According to DFT-r2SCAN, TbMoFe$_{11}$ (Imm2) has a crystal density of 8.30 g/cm^3, a ΔE vs. competing phases of 53 meV/atom and a DOS at the Fermi level of 0.66 per eV per atom.
At the derived from r²SCAN and from the RPA on formation and cohesion (on r²SCAN's orbitals) level, IrIn$_{2}$ (Fm$\bar{3}$m) shows an absolute difference between the RPA and DFT formation energies of 0.06 eV atom⁻¹.
At the r²SCAN+rVV10 level, ordered Sn$_{0.75}$Ge$_{0.25}$Te (Cm) shows a cell volume per atom of 30.8 Å^3/atom.
According to DD-RSH-CAM with spin-orbit coupling, Mg$_{3}$MoN$_{4}$ (P1) has a calculated excess of the smallest direct bandgap over the fundamental bandgap at the DD-RSH-CAM level of 0.15 eV.
According to DFT-r2SCAN, Na$_{3}$TbHfO$_{5}$ (P2/c) has a crystal density of 6.19 g/cm^3 and a ΔE vs. competing phases of 19 meV/atom.
At the DFT-r2SCAN level, Mo$_{4}$RhB$_{4}$ (Amm2) shows an enthalpy of formation of -0.47 eV atom⁻¹.
At the r²SCAN+rVV10 level, CoSi$_{2}$Bi (P$\bar{3}$m1) (non-spin-polarized) shows a crystal density of 7.37 g/cm^3, a cohesive energy (E$_{coh}$) of 4.52 eV atom⁻¹ and a DOS at the Fermi level of 0.242 per eV per atom.
According to DFT-r2SCAN, Hf$_{3}$NbH$_{8}$ (Pm$\bar{3}$m) has a cell volume per atom of 8.5 Å^3/atom.
According to DFT-r2SCAN, Lu2CdO4 (Fd-3m) has a calculated band gap of 2.53 eV.
At the DFT-r2SCAN level, Cu$_{2}$HfO$_{5}$ (P1) (remark: the magnetic order is undecided) shows a magnetic moment of 0.06 μ_B/atom.
According to r²SCAN+U, Cs33Ti9O34 (R3) has a cell volume per atom of 27.6 Å^3/atom.
According to DFT-r2SCAN, a Bi$_{2}$Tc$_{2}$O$_{7}$(110) slab (Ima2) has a surface energy σ of 1.00 J m-2.
According to DFT-HSE06, AgCu2AsS4 (I-42m) has a calculated band gap of 1.46 eV.
According to r²SCAN+U, MnFeF$_{6}$ (P2$_{1}$/c) has a crystal density of 3.67 g/cm^3 and a ΔE vs. competing phases of 3 meV/atom.
According to DFT-r2SCAN, potassium monoferrite (I$\bar{4}$2d) has a modulus of rigidity (G) of 22 GPa and a Young's modulus (Y) of 60 GPa.
According to DFT-r2SCAN, AgScMoO$_{5}$ (C2/m) has a crystal density of 4.17 g/cm^3, a ΔE vs. competing phases of 40 meV/atom and a cohesive energy (E$_{coh}$) of 5.63 eV atom⁻¹.